DFT results

| compound | space group | system | method | remark | result |
|---|---|---|---|---|---|
| 4H-SiC | P63mc | C on Si's site next to Mg on Si's site, on the hexagonal site of Si and the quasi-cubic site of Si, net spin 3 μB at charge +1 and 2 μB at charge 0 | HISS | the spin is unsure; such values missed their lab check | structural relaxation energy of the q = +1 state from the atomic positions of the q = 0 state 0.39 eV; S (q = +1, from the q = 0 geometry) 6.1; effective mode energy in charge state +1, one-dimensional +1/0 configuration coordinate 56 meV; structural relaxation energy of the q = 0 state from the atomic positions of the q = +1 state 0.44 eV; S (q = 0, from the q = +1 geometry) 6.4; effective mode energy in charge state 0, one-dimensional +1/0 configuration coordinate 62 meV |
| monoclinic HfO2 | P21/c | Sr on Hf's site next to interstitial Li, net spin 1 μB at charge 0 and 0 μB at charge -1, in a metastable form at charge -1 | DFT (r2SCAN) | one charge is never the lowest (negative U); from an extrapolated curve; such values missed their lab check | structural relaxation energy of the q = 0 state from the atomic positions of the q = -1 state 1.01 eV; S (q = 0, from the q = -1 geometry) 42 |
| AlN | - | Tc-on-Al substitution, overall spin moment 5 μB when the defect charge is -1, 4 μB when it is -2 | DFT (r2SCAN) | such values missed their lab check | structural relaxation energy of the q = -1 state from the atomic positions of the q = -2 state 0.87 eV; S (q = -1, from the q = -2 geometry) 30; effective mode energy in charge state -1, one-dimensional -1/-2 configuration coordinate 24 meV; structural relaxation energy of the q = -2 state from the atomic positions of the q = -1 state 0.69 eV; S (q = -2, from the q = -1 geometry) 22; effective mode energy in charge state -2, one-dimensional -1/-2 configuration coordinate 25 meV |
| Si | - | B-C pair (B_Si–C_i), overall spin moment 0 μB when the defect charge is +1, 1 μB when it is 0 | HISS | such values missed their lab check | structural relaxation energy of the q = +1 state from the atomic positions of the q = 0 state 0.24 eV |